| Formula | System | Theory | Remark | Result |
|---|---|---|---|---|
| near-interfacial V_O in model 2 of an amorphous SiO2/InGaZnO4 bilayer, both layers amorphous | depth in a-SiO2 = 1.7 Å, relative to interface 1 | HISS | one site in one model; includes a wider rearrangement of the stack; the same calculation in HSE06 missed its lab check | transition level above valence band of amorphous InGaZnO4 (+2/0) 2.81 eV |
| O-vacancy defect with SH added, near the a-Al2O3/a-InGaZnO4 heterointerface | depth in a-InGaZnO4 = 0.2 Å, relative to interface 1 | HSE06 | one site in one model; the glass itself may hold the carrier; the passivant doesn't stay bonded at the defect; an unsure charge correction; this method missed its lab check | transition level above valence band of amorphous InGaZnO4 (+5/+3) 1.86 eV |